DFT results

With HSE06, we obtain for a neutral Ga-on-Cu antisite in Pd6CuGa (P4/mmm) (32-atom cell) a mean density of states in a window of roughly ±0.4 eV centred on E$_F$ of 0.636 states/eV per atom.

With PBEsol+SOC, we obtain for a (110) slab of cesium hexachlororuthenate(IV) (Fm-3m) (3.6 Å thick film) a maximum site-projected spin moment of 1.394 μ_B and a maximum magnitude of the site-projected orbital moment of 0.421 μ_B.

With HSE12, we obtain for VCrCl4I2 (C2/m) (remark: not the ground state) a maximum site-projected spin moment of 3.067 μ_B.

Calculations on MgTi2O4 (I41/amd) with r2SCAN yield a unit-cell edge length a of 5.999 Å and a unit-cell parameter c of 8.480 Å.